compound & space group & system & theory & remark & result \\
\hline
BiSbTa₂Se₈ & - & freestanding sheet & PBE & doubtful: it includes the strain energy of another functional's geometry & formation enthalpy -0.40 eV per atom \\
ordered Sb₂Se₀.₅Te₂.₅ & P1, triclinic & - & PBE & - & cell length a 4.286 Å; b-axis lattice constant 7.428 Å; lattice parameter c 10.80 Å \\